First-principles data

crystal; method; remark; E(substitutional C) − E(most stable C state there) [eV]; relative energy of interstitial C, referenced to the most stable C state there [eV]
C diffusion in bulk fcc Cu; GGA-PBEsol; the same calculation in r2SCAN missed its lab check; 1.09; 0.00